Computed values

## BeGeAsP (I212121)
hybrid DFT (HSE06) results
valence band complexity factor N_v*K* from HSE06: 0.9
HSE06 hole effective mass along the lightest direction: 0.34 m_e
HSE06-calculated hole mass m_h along the highest-mass direction: 0.42 m_e
smallest HSE06-calculated vertical energy distance from the hole band to the next band near the VB edge: 0.05 eV
assured HSE06 complexity factor for holes: 0.9
assured hole density-of-states effective mass (HSE06): 0.36 m_e